First-principles data

According to hybrid DFT (HSE06), Cs2CaThO4 (space group P2/m) has a calculated band gap of 3.60 eV.